Computed values

1. Br2 Cl4 Cs2 Te1 (100) (space group I4/mmm), 11.3 Å thick film: N12-SX ionisation energy 6.64 eV
2. Pd6InSb (space group P4/mmm), neutral Pd vacancy (site 2 of 2), 32-atom cell: GGA-PBEsol density of states within about 0.4 eV of the Fermi energy 0.436 states/eV per atom
3. SrLaY2Co (space group P2/m), Zr substituting for La, 1 in 6: r2SCAN meta-GGA unit cell dimension a 5.240 angstrom, cell parameter along the b axis 5.540 angstrom, c 5.544 angstrom, mean dopant–neighbour distance over the 2 closest atoms 2.529 angstrom, volumetric strain based on volume per atom -2.278 %
4. In1 Sb1 Sn1 (11-20) (space group P3m1), 4.3 Å thick film: HISS+SOC (remark: doubtful: it includes the strain energy of another functional's geometry) γ_surf 0.35 J/m^2
5. W2Ru2CuNi3 (space group Fmmm): MACE-MPA-0 (machine-learned potential) compression modulus 257 GPa
6. FePt4Zn (space group P4/mmm), (110) surface, 7.7 Å film: PBEsol+DMFT largest lasting magnetic moment of any d shell in the paramagnetic regime 2.976 μB, instantaneous d-shell moment (maximum over sites) 3.111 μB
7. Ta2TiSi2C5 (space group P3m1), Ge substituting for C (next to 4 Si), 1 in 15: r2SCAN meta-GGA density of states within about 0.4 eV of the Fermi energy 0.280 states/eV per atom
8. hexagonal WO3 (space group P6/mmm), Cu substituting for W, 11.1% Cu: r2SCAN meta-GGA total spin magnetic moment of the cell 5 μB, largest atomic spin magnetic moment 1.133 μB
9. NbW4Mo5 (space group P4/mmm), (110) surface, 8.9 Å film: HSE06 hybrid DFT work function 4.74 eV
10. Mg6 O8 Ti1 (space group Fm-3m): rSCAN enthalpy of formation -3.11 eV/atom
11. Mn1 Ni3 (0001) (space group P63/mmc), 6.1 Å thick film: GGA-PBEsol net spin moment 1.26 μB per atom
12. Ba2 Bi5 Ga1 (space group I4mm), neutral Ba vacancy, supercell size: 32 atoms, reference: pure elements: r2SCAN meta-GGA (remark: doubtful: it includes the strain energy of another functional's geometry) E_form 2.53 eV